DFT results

* BaIn2O4 in No. 166: HSE06+D3 incompressibility 99 GPa
* Mn2Au10AlIn in I4/mmm, spins ferromagnetic: BEEF-vdW (remark: doubtful: it relaxed to a cell whose proportions differ from the given one's by over 8%) net magnetization 0.7 μB/atom